DFT results

α-cristobalite SiO2 (101) with silanol number αOH = 4.9 nm⁻² (single silanols), O atom (in F4HO2W; bonded to H and O; donating an H bond to O) of the adsorbed product of the step O-WF5* + H2O2 → O-WF4(OOH)* + HF (earlier: WF6 binds at O-H and loses F as HF), θ = 0.61 nm⁻²; r2SCAN ΔSCF on r2SCAN+rVV10 geometries (remark: its lab check passed, but had no case like this; the product may have lower forms; less sure, as electrons probably drifted into a level that the hole pulls down); core-level O 1s binding energy (from the vacuum level of the adsorbate-free surface, calibrated to one measured line): 539.67 eV; core-level O 1s binding-energy shift (relative to the substrate's own line): 1.70 eV; final-state (screening) part of the O 1s shift (relative to the substrate's own line): -0.24 eV
hydroxyl-covered monoclinic HfO2(-111) with OH densities of 2.3 nm⁻² (terminal) and 2.3 nm⁻² (bridging), surface O atom (bonded to Hf, and to Zr of the adsorbate; 0.3 Å above the adsorbate-free surface's top heavy atom) beside the adsorbed product of the step O-H* + O-Zr(NMe2)3* → (O)2Zr(NMe2)2* + HNMe2 (earlier: Zr(NMe2)4 binds at O-H and loses NMe2 as HNMe2), θ = 0.76 nm⁻²; PBEsol ΔSCF on r2SCAN+rVV10 geometries (remark: its lab check passed, but had no case like this; the product may have lower forms); core-level O 1s binding energy (from the vacuum level of the adsorbate-free surface, calibrated to one measured line): 534.21 eV; core-level O 1s binding-energy shift (relative to the substrate's own line): -1.14 eV